| Formula | Space group | Case | Theory | Remark | Result |
|---|---|---|---|---|---|
| WOI/W(110) | - | - | r²SCAN+rVV10//rev-vdW-DF2 | the same calculation in rev-vdW-DF2 missed its lab check | ΔE_ads (negative for stable adsorption) -7.05 eV; reaction energy to form it from solid tungsten and gaseous HI, H2O and H2 -2.99 eV |
| added Ru atom in a-W4N | - | relaxed from the largest voids, mean over sites | r2SCAN | not checked against measurements; a learned potential made the glass | incorporation energy with respect to bulk Ru 1.03 eV |
| Hf-doped rutile TiO2 (1 Hf replacing Ti in 8 formula units) | - | (101) film clamped to the lattice of IrO2, space group P-1, the ideal rutile cell's axes, single domain at 0 K and fixed strain | PBEsol | the same calculation in r2SCAN+rVV10 missed its lab check; a very soft mode makes the permittivity uncertain normal to the film; for one orientation of the dopants; undoped rutile TiO2 comes out much too soft | Tr(ε_static)/3 243; static dielectric constant ε_s normal to the film plane 446; zero-frequency relative permittivity along a 224; static dielectric constant along b 138; static relative permittivity along the c axis 367 |
| gaseous W(CO)5(PH3) | - | name: pentacarbonyl(phosphine)tungsten | ωB97M-V//ωB97X-D3(BJ) | the ion is at best metastable | ΔE_relax (anion, neutral geometry → anion geometry) -0.15 eV |
| c-silicon | - | arsenic–zinc complex (AsSi–ZnSi), charge 0, spin 1/2, about Cs symmetry, nucleus: Si with 4 Si at 2.36 to 2.37 Å, 3.83 Å from the atom with the most spin, mean of 2 alike | DD-PBE0 on HSE06 geometries | the isotropic part lacks core polarization | isotropic hyperfine constant a(²⁹Si) -9.93 MHz; A_dip(²⁹Si) (A∥ = A_iso + 2A_dip) -4.17 MHz |
| amorphous In-Ga-Zn oxide (In:Ga:Zn = 5:1:3) | - | In atom (neighbours O at 2.06, 2.12, 2.21, 2.23, 2.28 and 2.57 Å; nearest metal In at 3.18 Å; 4.34 Å from the defect) at an O vacancy (charge +1; the missing O was bonded to 4 In; nearest metals In at 2.0 Å, In at 2.3 Å, In at 2.4 Å, In at 2.6 Å and In at 3.7 Å) | LAK on r²SCAN geometries | a learned potential made the glass; it may ionize in a larger cell; this form is never the stable one in HSE06 | s contribution to the local spin moment in the PAW sphere 0.004 electrons; n_p↑ − n_p↓ within the atomic PAW sphere 0.001 electrons; l = 2 spin population in the atom's PAW augmentation sphere 0.000 electrons |
| amorphous In-Ga-Zn oxide (In:Ga:Zn = 1:1:4) | - | O atom (neighbours Zn at 1.93 Å (which has 3 O), Zn at 1.94 Å (4 O), Zn at 1.98 Å (4 O), Zn at 2.00 Å (5 O); H at 2.22 Å; 2.22 Å from the defect) at an O vacancy holding two H (charge +1; as two H on metals; the missing O was bonded to 1 In and 3 Zn; nearest metals Zn at 1.8 Å, Zn at 1.9 Å, Zn at 2.1 Å, In at 2.6 Å and Ga at 3.2 Å) | LAK on r²SCAN geometries | a learned potential made the glass; this form is never the stable one in HSE06 | oxygen-17 isotropic hyperfine coupling (HFC) -47.0 MHz; ¹⁷O hyperfine principal value (smallest in magnitude) -19.0 MHz; ¹⁷O hyperfine tensor eigenvalue of second-largest magnitude -19.0 MHz; ¹⁷O hyperfine principal value (largest in magnitude) -103 MHz |
| CH3C(O)OOH + Si(SiH3)3(SiH2OH) → CH3COOH + Si(SiH3)3(OSiH2OH) (in water) | - | undissociated molecules at 1 mol/L in pure water, no explicit solvent | ωB97M-V/C-PCM//B3LYP-D4 | checked against only a few measurements | Gibbs free energy change for the reaction at 25 °C -501.6 kJ mol⁻¹ |
| reaction SiBr* + H* → HBr* + Si* on Si-terminated C54-TiSi2(111) | - | - | RPBE//rev-vdW-DF2 | only an estimate, as no saddle converged | activation energy E_a (reference: reactants adsorbed separately) 1.51 eV |
| RhH(PF3)4* → RhH(PF3)3* + PF3* on Rh(111) | - | - | RPBE//rev-vdW-DF2 | this method puts whole depositions too far uphill; an adsorbed state has a lower form, perhaps behind a barrier | ΔE_r (each adsorbed species calculated separately) -3.01 eV |
| rutile TiO2 with 1 Al for Ti and 1 F for O in 8 formula units | - | lowest arrangement found, (110) film at -2% biaxial strain, space group Cm | LDA | not checked against measurements | strain energy relative to the unstrained cell 46.5 meV per formula unit; mean biaxial stress (negative if compressive) -12.8 GPa |
| silicon carbide (SiC) | P6_3mc | γ-line for a rigid shift of 1/3[2-1-10] on the (0001) plane, 4H polytype, in the shuffle set, with 10×10²⁰ free electrons per cm³ | r2SCAN | - | magnitude of the slip displacement vector 3.078 angstrom |
| gas-phase reaction TiMe4 + H2S → TiMe3(SH) + CH4 | - | - | ωB97M(2)//PBE0-D3(BJ) | not checked against measurements; the barrier from the reactants' complex may be much higher | single-step enthalpy of the transition state relative to separated reactants at 298 K 39.0 kJ mol⁻¹ |
| gaseous triphenylbismuth (BiPh3) | - | C atom (bonded to H and 2 C; the 3rd highest in binding energy of 3 such; one of 6 alike), isolated molecule | r²SCAN+rVV10 | - | length of the C–H bond 1.08 angstrom; C-C bond distance 1.39 angstrom |
| neutral aqueous hydrolysis of Ge(OH)3–OGe(OH)3 (a cluster mimicking GeO2) at the Ge–O bond | - | 3 further explicit waters, in pure water, associative path | ωB97M-V/SMD//B3LYP-D4 | this method missed its lab check | Gibbs free energy of activation ΔG‡ at 25 °C for the greatest climb from the reactants or any previously reached minimum 49.2 kJ mol⁻¹; common logarithm of the transition-state theory (TST) rate per bond per second in pure water at 25 °C 4.2 |
| Sn-substituted anatase TiO2 (4 Sn on Ti sites per 8 formula units) | - | one quasi-random cell, stress-free, space group P2221, the ideal anatase cell's axes a ≤ b | PBEsol on r²SCAN+rVV10 geometries | not checked against measurements | mean Born dynamical charge of oxygen in the a direction -2.57 e; mean Born effective charge Z*_bb of O -2.57 e; mean Born effective charge Z*_cc of O -2.39 e |
| reaction Ru(CH2CHCHCH2)(PhEt)* + O* → Ru(CH2CHCHCH2)* + cyclo[C(CH2CH3)(O)CHCHCHCHCH]* on Ru(0001) | - | PhEt: ethylbenzene | harmonic transition-state theory on RPBE//rev-vdW-DF2 | the path may rise further; only an estimate, as no saddle converged | lg(k_f/s⁻¹) at 200 °C, site-normalised, unit coverages -2.2; lg(k_f/s⁻¹) at 300 °C, site-normalised, unit coverages 0.5; lg(k_f/s⁻¹) at 400 °C, site-normalised, unit coverages 2.3; log10 k_b (s⁻¹ per site, unit coverages) at 300 °C 2.0 |
| gas-phase reaction SnCl3Br → SnCl2Br + Cl | - | - | ωB97M-V//PBE0-D3(BJ) | - | bond dissociation energy at 298 K (as an enthalpy) 346.3 kJ mol⁻¹; Gibbs free energy change of the reaction at 298 K and 1 bar 302 kJ mol⁻¹; Gibbs free energy change of the reaction at 500 K and 1 bar 272 kJ mol⁻¹; Gibbs free energy change of the reaction at 700 K and 1 bar 241 kJ mol⁻¹ |
| amorphous Si3N4 slab terminated by NH2 (4.3 nm⁻²) and NH (4.3 nm⁻²) | - | Hf atom (bonded to 4 Br, and to 2 N of the surface) of intact adsorbed HfBr4, coverage 0.86 per nm² | PBEsol ΔSCF on r²SCAN+rVV10 geometries | its lab check passed, but had no case like this; one small patch, and a learned potential made the glass; the surface is metastable, as it has a lower form; its calibration, in a metal, may not carry over; at best metastable, as a reacted form is lower; less sure, as electrons probably drifted into a level that the hole pulls down; less sure for a transition metal in a compound | Hf 4f7/2 XPS binding energy referred to the vacuum level of the surface before adsorption and calibrated to a single measured peak 20.70 eV |
| Gd-substituted wurtzite Al0.67Sc0.33N (8.33% cation-site substitution) | - | stress-free, one quasi-random Al28Sc16Gd4N48 cell, single domain | PBEsol | not checked against measurements | C11 260 GPa; C12 144 GPa; C13 129 GPa; C33 179 GPa; C44 88 GPa |
| gaseous GaMe(OAc) | - | name: (acetato)(methyl)gallium | ωB97X-D3(BJ) | - | zero-point energy 2.376 eV |
| the reaction 13 NiSi2(s) + Ni(acac)2(g) → 14 NiSi(s) + 2 SiO2(s) + 10 SiC(s) + 7 H2(g) | - | acac: acetylacetonate | rev-vdW-DF2 | this method missed its lab check, putting depositions too far uphill | ΔE_elec of reaction -15.15 eV; ΔG_rxn (200 °C, each gas at 1 bar) -18.74 eV; ΔG_rxn (300 °C, each gas at 1 bar) -19.17 eV; ΔG_rxn (400 °C, each gas at 1 bar) -19.61 eV |
| OH⁻-mediated Si–N bond scission in the SiCN model cluster Si(OH)3-NHCH3 in water | - | 3 further explicit waters, etchant at 1 mol/L, associative path | ωB97M-V/SMD//B3LYP-D4 | this method missed its lab check | ΔG_RC relative to isolated reactants (T = 25 °C) -4.3 kJ mol⁻¹; relative Gibbs energy of TS1 (Si-O bond forming and H transfer, 25 °C, separated reactants taken as zero) 43.0 kJ mol⁻¹; Gibbs free energy of the first intermediate (adduct) relative to the separated reactants at 25 °C 22.8 kJ mol⁻¹; Gibbs free energy change from the isolated reactants to the second transition state (hydrogen transfer) at 25 °C 29.7 kJ mol⁻¹; second-intermediate free energy referenced to the free reactants (adduct, 25 °C) 2.4 kJ mol⁻¹; free energy of adduct intermediate IM3 with respect to the isolated reactants at 25 °C -15.5 kJ mol⁻¹ |
| BaRhGe3 | I4mm | r2SCAN structure | r²SCAN + Boltzmann transport with a constant relaxation time | this method missed its lab check on Hall coefficients for a constant mean free path; a component's sign depends on the scattering that is assumed | normal Hall coefficient at 295 K (low field along a, negative for n-type conduction) 2.44 ×10⁻¹⁰ m³/C; low-field ordinary R_H (295 K, H ∥ c) 2.84 ×10⁻¹⁰ m³/C; direction-averaged initial slope dρ_H/dB of the ordinary Hall resistivity at 295 K (negative if electron-like) 2.57 ×10⁻¹⁰ m³/C |
| disilicon dinitride oxide (Si2N2O) | Cmc2_1 | substitutional iron impurity at the silicon site (FeSi), charge -1, spin 5/2, about C1 symmetry, nucleus: N with 2 Si at 1.67 to 1.68 Å and 1 Fe at 1.89 Å, 1.89 Å from the atom with the most spin | PBEsol on HSE06 geometries | - | isotropic hyperfine parameter A_iso of ¹⁴N 3.65 MHz; axial part b of the ¹⁴N hyperfine interaction (A∥ = a_iso + 2b) -0.91 MHz; ∫(ρ↑ − ρ↓) dV over the atom's Voronoi cell 0.215 electrons |
| monoclinic HfO2 | P21/c | Ca on Hf's site, net spin 0 μB at charge 0 and 1 μB at charge -1, in a metastable form at charge -1 | DD-r²SCAN | one charge is never the lowest (negative U); such values missed their lab check | E_em for electron capture at q = 0 (vertical, if radiative) 0.34 eV |
| reaction 2 [IrCl3]2(g) + 18 SiH2I2(g) → Ir4Si5(s) + 9 SiI4(g) + 4 SiHCl3(g) + 16 H2(g) | - | - | ωB97M(2) with measured sublimation enthalpies and rev-vdW-DF2's formation energy of the solid | the same calculation in ωB97M-V missed its lab check | ΔH(298 K) of reaction -23.82 eV |
| gaseous dicarbonyl(cyclopentadienyl)(ethyl)ruthenium (RuCpEt(CO)2) | - | C atom (bonded to O and Ru; one of 2 alike), isolated molecule | r²SCAN+rVV10 | - | length of the C–O bond 1.15 angstrom; length of the C–Ru bond 1.85 angstrom |
| *CFO → *CO + *F over Co(0001) | - | - | RPBE//rev-vdW-DF2 | not checked against measurements | ΔE_r (each adsorbed species calculated separately) -1.25 eV |
| one Ca atom on defect-free freestanding single-layer 1H-MoS2 | - | - | RPBE on r²SCAN+rVV10 geometries | the same calculation in r2SCAN+rVV10 missed its lab check | E_sheet + E_free atom − E_sheet+atom at the most stable site 0.75 eV; energy of the transition state for crossing the sheet, with the free atom as zero 5.85 eV |
| OH-covered Cu(111) | - | 0.9 nm² cell | optB88-vdW//rev-vdW-DF2 | - | average formation energy per adsorbate with respect to H2O and H2 gases, 1.1 adsorbates/nm² -0.14 eV; average formation energy per adsorbate with respect to H2O and H2 gases, 4.4 adsorbates/nm² -0.07 eV; average formation energy per adsorbate with respect to H2O and H2 gases, 6.7 adsorbates/nm² -0.06 eV; average formation energy per adsorbate with respect to H2O and H2 gases, 8.9 adsorbates/nm² -0.05 eV; average formation energy per adsorbate with respect to H2O and H2 gases, 13.3 adsorbates/nm² 0.22 eV; average formation energy per adsorbate with respect to H2O and H2 gases, 14.4 adsorbates/nm² 0.34 eV |
| CsCl-type RhAl(110) with one adsorbed C atom per cell | - | 100 Å² surface cell | r2SCAN | not checked against measurements; a wider cell would probably scatter more | k∥-conserving fraction of electron reflection 0.70; electron interband reflection coefficient 0.18 |